Simulation summary

AuCu3 in I4/mmm, Li_Cu center (site 1 of 2), site fraction 1/24
functional: DFT (PBEsol)
substitution energy: -0.6 eV

(110)-oriented Al2Ni2PtRu surface in P4mm, 7.9 Å thin film
functional: DFT (r2SCAN)
mean distance to the nearest neighbour: 2.441 Å
distance between the film's outermost nuclei: 6.352 Å
shortest distance between two atoms: 2.308 Å

Ca2P3Rh7Sc in I-4m2, La_Ca center, site fraction 1/4
functional: r²SCAN+SOC
remark: doubtful: it includes the strain energy of another functional's geometry
substitution energy: -0.8 eV

Fe2Ge2Y in I4/mmm
functional: DFT (PBEsol)
density of states within about 0.2 eV of the Fermi level: 0.968 states/eV per atom
spin polarisation near the Fermi level: -50.04 %
largest spin moment on one atom: 0.589 μB

(311)-oriented Ag3Pt surface in Pm-3m, 4.8 Å thin film
functional: optB88-vdW
remark: doubtful
density of states within about 0.2 eV of the Fermi level: 0.331 states/eV per atom

AuCu4In in F-43m, Ag_In center, site fraction 1/4
functional: mTASK
density of states within about 0.4 eV of the Fermi level: 0.290 states/eV per atom

LaMo2O8Rb in P4/nnc, Ba_Rb center, site fraction 1/4
functional: DFT (r2SCAN)
lattice constant a: 6.253 Å
lattice constant c: 9.824 Å
mean distance from the doped site to its 8 nearest neighbours: 2.818 Å
change in volume per atom: -2.546 %

HfV3C4 in R-3m
functional: HSE12s
calculated band gap: 0.0 eV

Cs4RbCuO2Se in P4/mmm, substitutional K impurity at the Rb site, 1 of 4 replaced
functional: hybrid DFT (HSE06)
remark: doubtful: it includes the strain energy of another functional's geometry
substitution energy: 0.0 eV

As3In8N3P2 in Pm, Se_P center (site 2 of 2), site fraction 1/4
functional: optB86b-vdW
remark: doubtful: it includes the strain energy of another functional's geometry
substitution energy: -0.9 eV

Ba3FeO8Ru in R3m
functional: DFT (r2SCAN)
spin polarisation near the Fermi level: 6.44 %
largest spin moment on one atom: 3.091 μB

(110)-oriented Heusler AlMnRh2 surface, 4.2 Å thin film
functional: DFT-LDA
calculated band gap: 0.0 eV